Simulation summary

[rev-vdW-DF2] the reaction iPr-dad* → CH3CH(CH3)NCHCHNC(CH3)CH3* + H* on Al/Co-terminated CoAl(110), iPr-dad: 1,4-diisopropyl-1,4-diazabutadiene: TS C···H distance (bond cleavage) = 1.42 Å, magnitude of the imaginary frequency at the transition state in the rigid-slab approximation = 624 cm⁻¹, net Bader charge of the adsorbate at the transition state = -1.55 e, ZPE difference between transition state and initial state = -0.14 eV
[B2GP-PLYP-D3(BJ)//ωB97X-D3(BJ)] gas-phase dissociative ionization e⁻ + Ta(NtBu)H3 → TaH3 + NtBu⁺ (rearranged) + 2 e⁻ (remark: not checked against measurements): thermochemical threshold Eth(0 K) = 13.00 eV
[LAK on r2SCAN geometries] P63mc phase of GaN incorporating 1.2×10²¹ Se atoms per cm³ in place of 2.78% of its N atoms, without spin-orbit coupling, periodic arrangement of neutral dopant atoms, undoped bulk r2SCAN cell dimensions (remark: the same calculation in HSE06 missed its lab check): calculated doping-induced band gap change between the host-like band edges = -0.020 eV
[r2SCAN with a full core hole] non-crystalline In–Ga–Zn oxide with [In]:[Ga]:[Zn] = 1:3:2, O atom (neighbours Zn at 2.00 Å (which has 5 O), Ga at 2.00 Å (5 O), Zn at 2.01 Å (4 O), Zn at 2.04 Å (5 O)), quenched sample #4, defects: none, rearranged to lower energy, broadening: 1 eV, energy calibration: measured ZnO peak (remark: not checked against measurements; a learned potential made the glass): O K-edge absorption cross section at the 1st of 4 peaks = 0.99 Mb, σ_abs at O K-edge peak 2 of 4 = 0.80 Mb, O K-edge XANES intensity at the top of peak 3 of 4 (as a cross section) = 0.97 Mb, O K-edge XAS peak cross-section (peak 4 of 4) = 0.31 Mb
[scalar-relativistic r2SCAN] Sc–Br pair (neutral atoms, isolated), head-on approach along the lowest potential curve found, at the stated c.m. energy (remark: not checked against measurements): minimum approach distance at an energy of 1000 eV = 0.543 Å, minimum approach distance at an energy of 3000 eV = 0.3766 Å
[CCSD(T)//ωB97X-D3(BJ)] reaction AlCl2(PH3)(g) → AlCl2(g) + PH3(g) (remark: not checked against measurements): bond cleavage energy at 0 K = 0.52 eV
[scalar-relativistic Hartree-Fock] Sc–Cr pair (neutral atoms, isolated), head-on approach along the lowest potential curve found, at the stated c.m. energy (remark: not checked against measurements): minimum approach distance at an energy of 10 eV = 1.529 Å, minimum approach distance at an energy of 30 eV = 1.209 Å, minimum approach distance at an energy of 100 eV = 0.919 Å, minimum approach distance at an energy of 300 eV = 0.697 Å, minimum approach distance at an energy of 1000 eV = 0.4953 Å, minimum approach distance at an energy of 3000 eV = 0.3312 Å
[r2SCAN + defect scattering theory] tetragonal Al2 Cu1 [I4/mcm, No. 140], substitutional gallium impurity at the copper site (Ga_Cu) (remark: not checked against measurements): Tr(Δρ0)/(3c) (c → 0) = 1.15 μΩ cm per at.%, residual resistivity increase per at.% of defects along [100], dilute limit = 1.22 μΩ cm per at.%, dilute-limit defect resistivity per at.% for current along c = 1.01 μΩ cm per at.%